According to SevenNet-l3i5 (machine-learned potential), ordered Ta3W0.5Mo0.5 (I4/mmm, No. 139) has a lowest optical phonon at the zone centre (negative if imaginary) of 54.18 cm⁻¹.
At the DFT-PBEsol level, NbTi2SiC4 (P3m1) shows a lowest optical phonon at the zone centre (negative if imaginary) of 88.05 cm⁻¹.
According to DFT-PBEsol, Pd5Sn (Cmme, No. 67) has a lowest optical phonon at the zone centre (negative if imaginary) of 52.65 cm⁻¹.
According to MACE-MPA-0 (machine-learned potential), MoNi2Si3 (R3m, No. 160) has a lowest optical phonon at the zone centre (negative if imaginary) of 114.1 cm⁻¹.
At the MACE-MPA-0 (machine-learned potential) level, CaLa2Pt2 (P4/mbm, No. 127) shows a lowest optical phonon at the zone centre (negative if imaginary) of 40.70 cm⁻¹.
According to PET-OMat-S (machine-learned potential), ZrAuGa (F-43m) has a lowest optical phonon at the zone centre (negative if imaginary) of 160.2 cm⁻¹.
At the rVV10 level, GaSBr (Pmn2_1, No. 31) shows a lowest optical phonon at the zone centre (negative if imaginary) of 43.83 cm⁻¹.
At the PET-MAD-S 1.6 (machine-learned potential) level, Ta2WAl (P4/mmm, No. 123) shows a lowest optical phonon at the zone centre (negative if imaginary) of 94.49 cm⁻¹.
According to DFT-PBEsol, InGa3PSb3 (P1) (remark: doubtful: it relaxed to a cell whose proportions differ from the given one's by over 8%) has a lowest optical phonon at the zone centre (negative if imaginary) of 35.78 cm⁻¹.
According to MACE-MPA-0 (machine-learned potential), Au5Al (P-62m) has a lowest optical phonon at the zone centre (negative if imaginary) of 45.01 cm⁻¹.
According to DFT-PBEsol, YTiNbIr2 (I-4m2) has a lowest optical phonon at the zone centre (negative if imaginary) of 103.8 cm⁻¹.
According to DFT-PBEsol, ordered Sn0.2Ge0.8Se0.4Te0.6 (R3m, No. 160) has a lowest optical phonon at the zone centre (negative if imaginary) of 25.80 cm⁻¹.
According to MACE-MPA-0 (machine-learned potential), YNbO4 (P2/c) has a lowest optical phonon at the zone centre (negative if imaginary) of 128.4 cm⁻¹.
At the DFT-PBEsol level, ordered Cd0.2Hg0.8Te (I-4m2, No. 119) shows a lowest optical phonon at the zone centre (negative if imaginary) of 18.95 cm⁻¹.
According to DFT-PBEsol, TiIrP (P-62m, No. 189) has a lowest optical phonon at the zone centre (negative if imaginary) of 69.72 cm⁻¹.
At the PET-MAD-S 1.6 (machine-learned potential) level, V3Rh2Pt (P4/mmm, No. 123) shows a lowest optical phonon at the zone centre (negative if imaginary) of 75.41 cm⁻¹.
According to DFT-r2SCAN, SrGa6 (P4/nbm, No. 125) (remark: doubtful) has a lowest optical phonon at the zone centre (negative if imaginary) of -94.15 cm⁻¹.
At the PET-OMat-S (machine-learned potential) level, In3Ga2Te5 (I4/mmm) shows a lowest optical phonon at the zone centre (negative if imaginary) of 29.24 cm⁻¹.
According to DFT-PBEsol, Mn6CN2 (P-31m, No. 162) has a lowest optical phonon at the zone centre (negative if imaginary) of 184.0 cm⁻¹.
According to PET-OMat-S (machine-learned potential), Ir2CoPt (P4mm, No. 99) has a lowest optical phonon at the zone centre (negative if imaginary) of 86.79 cm⁻¹.
At the DFT-PBEsol level, Fr2Se3 (Cmc2_1, No. 36) shows a lowest optical phonon at the zone centre (negative if imaginary) of 17.45 cm⁻¹.
At the MACE-MPA-0 (machine-learned potential) level, Cr2RhN (R3m, No. 160) shows a lowest optical phonon at the zone centre (negative if imaginary) of 125.8 cm⁻¹.
At the MACE-MPA-0 (machine-learned potential) level, Ni6BSn2 (Fm-3m, No. 225) shows a lowest optical phonon at the zone centre (negative if imaginary) of 89.17 cm⁻¹.
According to DFT-PBEsol, NiAu2CuSn2 (Immm) has a lowest optical phonon at the zone centre (negative if imaginary) of 54.55 cm⁻¹.
According to SevenNet-l3i5 (machine-learned potential), CaAg2GeSi (I4mm, No. 107) has a lowest optical phonon at the zone centre (negative if imaginary) of 67.43 cm⁻¹.
According to DFT-PBEsol, IrCo4Ag3 (P3m1, No. 156) has a lowest optical phonon at the zone centre (negative if imaginary) of 32.81 cm⁻¹.
According to DFT-PBEsol, CoPd2 (Immm, No. 71) has a lowest optical phonon at the zone centre (negative if imaginary) of 136.2 cm⁻¹.
At the DFT-PBEsol level, Zr2N2Te (P6_3/mmc, No. 194) shows a lowest optical phonon at the zone centre (negative if imaginary) of 69.63 cm⁻¹.
According to DFT-PBEsol, Ca4IrCu (C2/c, No. 15) has a lowest optical phonon at the zone centre (negative if imaginary) of 39.66 cm⁻¹.
At the DFT-PBEsol level, Sr2Au3Ga6 (P-62m, No. 189) shows a lowest optical phonon at the zone centre (negative if imaginary) of 45.55 cm⁻¹.
At the PET-OMat-S (machine-learned potential) level, FeCo8Ni3 (P-31m, No. 162) shows a lowest optical phonon at the zone centre (negative if imaginary) of 98.44 cm⁻¹.
At the DFT-PBEsol level, ScAsS (P4/nmm) shows a lowest optical phonon at the zone centre (negative if imaginary) of -125.3 cm⁻¹.